First-principles data

ZrSe<sub>2</sub> (P2<sub>1</sub>/c) by DFT (PBEsol) -> shortest Zr nearest-neighbor distance 2.605 angstrom
ZrCe<sub>3</sub>O<sub>8</sub> (C2/c) by DFT (PBEsol) -> shortest Zr nearest-neighbor distance 2.097 angstrom